| Crystal | Space group | Case | experiment | Method | Remark | Result |
|---|---|---|---|---|---|---|
| PtGa | Pm-3m | - | - | vdW-DF3-opt2 | - | cell volume per atom 15.0 A^3/atom |
| SrAg₂Se₂ | P3̄m1, no. 164 | - | - | rSCAN | - | computed band gap 0.93 eV |
| TaFeCoPb | F-43m | - | - | PET-OMat-S (machine-learned potential) | - | cell volume per atom 15.3 A^3/atom |
| K₂ZnSiTe₄ | I4̄2m, no. 121 | - | - | HSE | - | highest Γ-point phonon frequency of the simulation cell 365.1 1/cm |
| SrTi₂C₂ | I4/mmm, no. 139 | on the lattice of SrMn2C2 | - | optB88-vdW | doubtful: it relaxed to a cell whose proportions differ from the given one's by over 8% | DOS near EF (about ±0.2 eV) 0.473 states/eV per atom |
| 4H-SiC | - | -1.5% biaxial strain in the (11-20) plane, other dimensions held | unstrained SiC (3C, F-43m): smallest direct gap = 6.0 eV (298 K) | LDA | - | computed Eg^dir 3.313 eV |
| TaNb₂N₃ | P6̄2c, no. 190 | - | - | r²SCAN | - | crystal density 9.912 g cm⁻³; nearest-neighbor distance averaged over all atoms 2.089 angstrom; lattice parameter along the a axis 5.218 angstrom; unit cell dimension c 5.808 angstrom; mean separation ⟨d⟩ between tantalum and its 3 closest neighbors 2.166 angstrom; mean separation ⟨d⟩ between niobium and its 3 closest neighbors 2.108 angstrom |
| Sr₂CaBN₃ | P4/mmm, no. 123 | - | - | r2SCANh | - | computed band gap 1.79 eV |
| L12 Co₃Pt | - | - | - | HSE | - | cell volume per atom 12.7 A^3/atom |
| CoAu₃ | P4/mmm, no. 123 | - | - | GGA-PBEsol | not the ground state | lowest q = 0 optical phonon frequency ν_opt (minus sign if imaginary) 59.67 1/cm |
| KLa₂NbO₆ | C2/m, no. 12 | +2% biaxial strain in the (001) plane | - | HSE | - | computed Eg^dir 5.323 eV; total energy per atom referenced to zero strain 7.316 meV atom⁻¹; ⟨σ∥⟩ (tension positive) 3.575 GPa |
| RbKSb₂S₄ | C2, no. 5 | +1.6% biaxial strain in the (001) plane | - | HSE | without LO-TO splitting | highest optical phonon frequency at Γ 351 1/cm |
| ScAl₅N₆ | P3m1, no. 156 | +3% biaxial strain in the (0001) plane | - | HSE | - | computed band gap 4.18 eV |
| CsMg₄SbBi₂ | P4/mmm, no. 123 | - | - | SevenNet-l3i5 (machine-learned potential) | - | Voigt–Reuss–Hill shear modulus 6.35 GPa; E_Hill 16.76 GPa; elastic stiffness c11 25.92 GPa; elastic stiffness c12 9.34 GPa; elastic stiffness c13 10.87 GPa; elastic stiffness c33 24.91 GPa |
| MoS₂ | R3̄m, no. 166 | - | - | rVV10 | - | DOS near EF (about ±0.4 eV) 0.512 states/eV per atom; highest Γ-point phonon frequency of the simulation cell 378.4 1/cm |
| Hf₃BN₂ | Immm, no. 71 | -1.5% biaxial strain in the (001) plane | - | HSE03 | - | computed band gap 0.00 eV |